a parallel bilayer of MoSi2N4 sliding from AbBcBbA BcCaCcB to AbBcBbA CaAbAaC stacking, under a vertical pressure of 8 GPa, sites lettered from the bottom, anions in capitals
functional: optB86b-vdW
remark: the same calculation in r2SCAN+rVV10 missed its lab check
width of a shear domain wall (Frenkel-Kontorova model): 4.00 nm